Calculated properties

Q: What does r2SCAN+rVV10 give for the reaction Si-H* + MoCl5 → Si-Cl* + MoHCl4 on (101)-oriented α-cristobalite SiO$_{2}$ with surface Si–H species at an areal density of 4.9 nm⁻² (in-plane cell area 1.63 nm²)?
A: The atoms-in-molecules (AIM) charge of the reacting Si atom at the transition state is 3.25 e, the atoms-in-molecules (AIM) charge of the reacting H atom at the transition state is -0.56 e, the atoms-in-molecules (AIM) charge of the reacting Mo atom at the transition state is 2.05 e and the atoms-in-molecules (AIM) charge of the reacting Cl atom at the transition state is -0.59 e.